DFT results

## Ca<sub>2</sub>V<sub>3</sub>O<sub>8</sub> (C2/m)
Boltzmann equation in r2SCAN+U results
remark: without scattering by spins
lattice thermal conductivity anisotropy κ<sub>max</sub>/κ<sub>min</sub> at 300 K (r2SCAN+U, BTE): 1.16
smallest principal value of the r2SCAN+U lattice thermal conductivity tensor at 300 K: 5.49 W m⁻¹ K⁻¹
r2SCAN+U BTE lattice thermal conductivity κ<sub>lat</sub> at 300 K, averaged over x, y and z: 5.79 W m⁻¹ K⁻¹

## La<sub>4</sub>Ni<sub>3</sub>O<sub>8</sub> (I4/mmm)
Boltzmann equation in r2SCAN+U results
remark: without scattering by spins
lattice thermal conductivity anisotropy κ<sub>max</sub>/κ<sub>min</sub> at 300 K (r2SCAN+U, BTE): 1.95
smallest principal value of the lattice thermal conductivity tensor at 300 K from the Boltzmann transport equation with r²SCAN+U: 3.18 W m⁻¹ K⁻¹
r2SCAN+U BTE lattice thermal conductivity κ<sub>lat</sub> at 300 K, averaged over x, y and z: 5.20 W m⁻¹ K⁻¹
orientationally averaged lattice contribution to the thermal conductivity for a crystallite size of 50 nm at 300 K (DFT+U, r2SCAN functional): 3.6 W m⁻¹ K⁻¹

## Ni<sub>2</sub>MnTi<sub>3</sub>(AsO<sub>4</sub>)<sub>6</sub> (R3)
Boltzmann equation in r2SCAN+U results
remark: without scattering by spins
lattice thermal conductivity anisotropy κ<sub>max</sub>/κ<sub>min</sub> at 300 K (r2SCAN+U, BTE): 1.05
smallest principal value of the lattice thermal conductivity tensor at 300 K from the Boltzmann transport equation with r²SCAN+U: 1.70 W m⁻¹ K⁻¹
κ<sub>l</sub>,avg at T = 300 K from r²SCAN+U: 1.76 W m⁻¹ K⁻¹

## VOF (Pmn2<sub>1</sub>)
Boltzmann equation in r2SCAN+U results
remark: without scattering by spins
lattice thermal conductivity anisotropy κ<sub>max</sub>/κ<sub>min</sub> at 300 K (r2SCAN+U, BTE): 1.59
smallest principal value of the lattice thermal conductivity tensor at 300 K from the Boltzmann transport equation with r²SCAN+U: 7.95 W m⁻¹ K⁻¹
r2SCAN+U BTE lattice thermal conductivity κ<sub>lat</sub> at 300 K, averaged over x, y and z: 9.76 W m⁻¹ K⁻¹
orientationally averaged lattice contribution to the thermal conductivity for a crystallite size of 50 nm at 300 K (DFT+U, r2SCAN functional): 6.2 W m⁻¹ K⁻¹

## KMn<sub>3</sub>O<sub>6</sub> (C2/c)
Boltzmann equation in r2SCAN+U results
remark: without scattering by spins
lattice thermal conductivity anisotropy κ<sub>max</sub>/κ<sub>min</sub> at 300 K (r2SCAN+U, BTE): 12.12
smallest principal value of the lattice thermal conductivity tensor at 300 K from the Boltzmann transport equation with r²SCAN+U: 1.25 W m⁻¹ K⁻¹
κ<sub>l</sub>,avg at T = 300 K from r²SCAN+U: 7.13 W m⁻¹ K⁻¹

## MgMnO<sub>4</sub> (Cmcm)
Boltzmann equation in r2SCAN+U results
remark: without scattering by electrons or spins; metallic, and in good metals electrons carry most of the heat; the lattice part leaves out scattering by electrons, so may be too high
lattice thermal conductivity anisotropy κ<sub>max</sub>/κ<sub>min</sub> at 300 K (r2SCAN+U, BTE): 1.57
smallest principal value of the lattice thermal conductivity tensor at 300 K from the Boltzmann transport equation with r²SCAN+U: 5.31 W m⁻¹ K⁻¹
κ<sub>l</sub>,avg at T = 300 K from r²SCAN+U: 6.47 W m⁻¹ K⁻¹

## Li<sub>2</sub>BaMnV<sub>2</sub>O<sub>8</sub> (P-3)
Boltzmann equation in r2SCAN+U results
remark: without scattering by spins
lattice thermal conductivity anisotropy κ<sub>max</sub>/κ<sub>min</sub> at 300 K (r2SCAN+U, BTE): 1.16
smallest principal value of the lattice thermal conductivity tensor at 300 K from the Boltzmann transport equation with r²SCAN+U: 2.82 W m⁻¹ K⁻¹
r2SCAN+U BTE lattice thermal conductivity κ<sub>lat</sub> at 300 K, averaged over x, y and z: 3.13 W m⁻¹ K⁻¹
orientationally averaged lattice contribution to the thermal conductivity for a crystallite size of 20 nm at 300 K (DFT+U, r2SCAN functional): 1.67 W m⁻¹ K⁻¹

## Rb<sub>2</sub>V<sub>3</sub>O<sub>8</sub> (P4bm)
Boltzmann equation in r2SCAN+U results
remark: without scattering by spins
lattice thermal conductivity anisotropy κ<sub>max</sub>/κ<sub>min</sub> at 300 K (r2SCAN+U, BTE): 3.05
smallest principal value of the lattice thermal conductivity tensor at 300 K from the Boltzmann transport equation with r²SCAN+U: 0.42 W m⁻¹ K⁻¹
κ<sub>l</sub>,avg at T = 300 K from r²SCAN+U: 0.994 W m⁻¹ K⁻¹

## MgNi<sub>4</sub>O<sub>8</sub> (R-3m)
Boltzmann equation in r2SCAN+U results
remark: without scattering by spins
lattice thermal conductivity anisotropy κ<sub>max</sub>/κ<sub>min</sub> at 300 K (r2SCAN+U, BTE): 4.59
smallest principal value of the lattice thermal conductivity tensor at 300 K from the Boltzmann transport equation with r²SCAN+U: 9.66 W m⁻¹ K⁻¹
r2SCAN+U BTE lattice thermal conductivity κ<sub>lat</sub> at 300 K, averaged over x, y and z: 32.81 W m⁻¹ K⁻¹
orientationally averaged lattice contribution to the thermal conductivity for a crystallite size of 20 nm at 300 K (DFT+U, r2SCAN functional): 8.87 W m⁻¹ K⁻¹

## VO (Pmmn)
Boltzmann equation in r2SCAN+U results
remark: without scattering by spins
lattice thermal conductivity anisotropy κ<sub>max</sub>/κ<sub>min</sub> at 300 K (r2SCAN+U, BTE): 1.32
smallest principal value of the lattice thermal conductivity tensor at 300 K from the Boltzmann transport equation with r²SCAN+U: 55.67 W m⁻¹ K⁻¹
r2SCAN+U BTE lattice thermal conductivity κ<sub>lat</sub> at 300 K, averaged over x, y and z: 63.90 W m⁻¹ K⁻¹
orientationally averaged lattice contribution to the thermal conductivity for a crystallite size of 20 nm at 300 K (DFT+U, r2SCAN functional): 16.04 W m⁻¹ K⁻¹

## InMoO4 (Cmmm)
Boltzmann equation in r2SCAN+U results
remark: without scattering by spins
lattice thermal conductivity anisotropy κ<sub>max</sub>/κ<sub>min</sub> at 300 K (r2SCAN+U, BTE): 2.81
smallest principal value of the lattice thermal conductivity tensor at 300 K from the Boltzmann transport equation with r²SCAN+U: 9.80 W m⁻¹ K⁻¹
r2SCAN+U BTE lattice thermal conductivity κ<sub>lat</sub> at 300 K, averaged over x, y and z: 17.20 W m⁻¹ K⁻¹
orientationally averaged lattice contribution to the thermal conductivity for a crystallite size of 50 nm at 300 K (DFT+U, r2SCAN functional): 10.8 W m⁻¹ K⁻¹

## BaW<sub>2</sub>O<sub>6</sub> (C2/m)
Boltzmann equation in r2SCAN+U results
remark: without scattering by spins
lattice thermal conductivity anisotropy κ<sub>max</sub>/κ<sub>min</sub> at 300 K (r2SCAN+U, BTE): 2.01
smallest principal value of the lattice thermal conductivity tensor at 300 K from the Boltzmann transport equation with r²SCAN+U: 2.17 W m⁻¹ K⁻¹
κ<sub>l</sub>,avg at T = 300 K from r²SCAN+U: 3.54 W m⁻¹ K⁻¹

## CrF3 (R-3c)
Boltzmann equation in r2SCAN+U results
remark: without scattering by spins
lattice thermal conductivity anisotropy κ<sub>max</sub>/κ<sub>min</sub> at 300 K (r2SCAN+U, BTE): 1.68
smallest principal value of the lattice thermal conductivity tensor at 300 K from the Boltzmann transport equation with r²SCAN+U: 15.73 W m⁻¹ K⁻¹
κ<sub>l</sub>,avg at T = 300 K from r²SCAN+U: 19.32 W m⁻¹ K⁻¹

## Ag2GaCrO4 (P2/m)
Boltzmann equation in r2SCAN+U results
remark: without scattering by spins
lattice thermal conductivity anisotropy κ<sub>max</sub>/κ<sub>min</sub> at 300 K (r2SCAN+U, BTE): 1.96
smallest principal value of the lattice thermal conductivity tensor at 300 K from the Boltzmann transport equation with r²SCAN+U: 18.65 W m⁻¹ K⁻¹
κ<sub>l</sub>,avg at T = 300 K from r²SCAN+U: 25.78 W m⁻¹ K⁻¹

## inverse spinel NiFe2O4 (Imma)
Boltzmann equation in r2SCAN+U results
remark: without scattering by spins
lattice thermal conductivity anisotropy κ<sub>max</sub>/κ<sub>min</sub> at 300 K (r2SCAN+U, BTE): 1.08
smallest principal value of the lattice thermal conductivity tensor at 300 K from the Boltzmann transport equation with r²SCAN+U: 27.84 W m⁻¹ K⁻¹
r2SCAN+U BTE lattice thermal conductivity κ<sub>lat</sub> at 300 K, averaged over x, y and z: 29.12 W m⁻¹ K⁻¹
orientationally averaged lattice contribution to the thermal conductivity for a crystallite size of 50 nm at 300 K (DFT+U, r2SCAN functional): 9.1 W m⁻¹ K⁻¹
experimental value: NiFe2O4 (inverse spinel, Fd-3m): thermal conductivity 3.8 W/(m K) (298 K, approximate value)

## SrCuF<sub>4</sub> (I4/mcm)
Boltzmann equation in r2SCAN+U results
remark: without scattering by spins
lattice thermal conductivity anisotropy κ<sub>max</sub>/κ<sub>min</sub> at 300 K (r2SCAN+U, BTE): 1.02
smallest principal value of the lattice thermal conductivity tensor at 300 K from the Boltzmann transport equation with r²SCAN+U: 3.28 W m⁻¹ K⁻¹
κ<sub>l</sub>,avg at T = 300 K from r²SCAN+U: 3.30 W m⁻¹ K⁻¹